Calculated properties

Crystal; System; Method; Remark; Log10 of the equilibrium fractional coverage by the intact molecule, ignoring reactions (250 °C)
bare W(110); "bis(cyclopentadienyl)dimethylhafnium adsorbed on a full inhibitor layer of butanethiol (bound by BuSH → C4H9* + S* + ½ H2; 2.7 per nm²), less one molecule per cell,, 1.48 nm² cell, gas at 10 Pa"; transition-state theory on rev-vdW-DF2//r2SCAN+rVV10; "not checked against measurements; with estimated vibrations"; -4.3
clean Ru(0001) surface; "tetrakis(tert-butoxo)hafnium adsorbed on a full inhibitor layer of butylphosphonic acid (bound by BuPO3H2 → PC4H10O3* + ½ H2; 5.7 per nm²), less one molecule per cell,, surface cell area 1.57 nm², p = 10 Pa"; transition-state theory on optB88-vdW//r2SCAN+rVV10; "not checked against measurements; the reference layer relaxed to a lower form; with estimated vibrations"; -6.3